DFT results

Compound  Symmetry  Case  Method  Remark  Result
AgCu<sub>3</sub>  R-3m  -  DFT-PBEsol  -  near-Fermi-level density of states (DOS, window half-width ≈ 0.2 eV) 0.292 states/eV per atom; modulus of rigidity (Hill average) 45.60 GPa; isotropic Young's modulus in the Voigt–Reuss–Hill (VRH) scheme 124.2 GPa; stiffness matrix element C11 229.2 GPa; stiffness matrix element C12 120.2 GPa; stiffness matrix element C13 101.7 GPa
Zr5CN4  Immm  (010) surface, 9.1 Å film  r2SCAN+D3(BJ)-ATM  -  near-Fermi-level density of states (DOS, window half-width ≈ 0.2 eV) 0.304 states/eV per atom
Nb<sub>4</sub>GeC<sub>2</sub>Sb  P-6m2  (11-20) surface plane, 4.9 Å film  DFT-HSE06  -  near-Fermi-level density of states (DOS, window half-width ≈ 0.2 eV) 0.388 states/eV per atom
Sc<sub>3</sub>RhNi<sub>2</sub>Sn<sub>3</sub>  P-62m  (10-10) surface plane, 6.3 Å film  r2SCAN+rVV10  -  near-Fermi-level density of states (DOS, window half-width ≈ 0.2 eV) 0.667 states/eV per atom
YPt<sub>2</sub>Ga  P6<sub>3</sub>/mmc  (11-20) surface plane, 10.8 Å film  BLYP  -  near-Fermi-level density of states (DOS, window half-width ≈ 0.2 eV) 0.448 states/eV per atom
BaRhIrSn<sub>2</sub>  P4/nmm  (1 0 0) surface plane, 6.9 Å film  vdW-DF-cx  -  near-Fermi-level density of states (DOS, window half-width ≈ 0.2 eV) 0.597 states/eV per atom
AuAl  P4/nmm  (110) surface, 10.0 Å film  DFT-r2SCAN  -  near-Fermi-level density of states (DOS, window half-width ≈ 0.2 eV) 0.221 states/eV per atom
Ti<sub>2</sub>TaW<sub>2</sub>Mo<sub>4</sub>  C2/m  (0 0 1) surface plane, 20.1 Å film  r2SCAN+SOC  -  near-Fermi-level density of states (DOS, window half-width ≈ 0.2 eV) 0.802 states/eV per atom
NbWS<sub>3</sub>Se  P2<sub>1</sub>/m  ultrathin sheet, 2 layers  HSE06+D3(BJ)  -  near-Fermi-level density of states (DOS, window half-width ≈ 0.2 eV) 0.298 states/eV per atom
Zr4AsN2S  P-6m2  -  OFR2  -  near-Fermi-level density of states (DOS, window half-width ≈ 0.2 eV) 0.391 states/eV per atom
Sc<sub>3</sub>SnO  P4/mbm  (1 0 0) surface plane, 6.2 Å film  DFT-PBEsol  doubtful: this method may have relaxed the cell to another structure than the given one  near-Fermi-level density of states (DOS, window half-width ≈ 0.2 eV) 1.325 states/eV per atom
LaGeI  P-3m1  -  rVV10  -  near-Fermi-level density of states (DOS, window half-width ≈ 0.2 eV) 0.371 states/eV per atom